Computed values

| formula | symmetry | theory | result |
|---|---|---|---|
| LiVO2 | Cmcm | r2SCAN+U | largest atomic moment 1.47 μB; magnetisation 0.00 T; lead of parallel spins over the best other order -62 meV per magnetic atom |
| TiFeBN | Cmcm | DFT (r2SCAN) | largest atomic moment 1.71 μB; magnetisation 0.55 T; size of the spin polarisation at Fermi level 22 %; lead of parallel spins over the best other order 19 meV per magnetic atom |